Q: What does PBEsol on HSE06 geometries give for Ta on Hf's site in HfO2 in Pca21 (charge -2, spin 1/2, about C1 symmetry, nucleus: Hf with 7 O at 2.07 to 2.21 Å, 3.51 Å from the atom with the most spin) (remark: hardly checked against measurements for such a metal; this charge is never the stable one; the electron may be partly the host's own; the isotropic part lacks core polarization)?
A: The isotropic ¹⁷⁷Hf hyperfine coupling a is 6.46 MHz and the axial ¹⁷⁷Hf hyperfine coupling b (A∥ = a + 2b) is -0.32 MHz.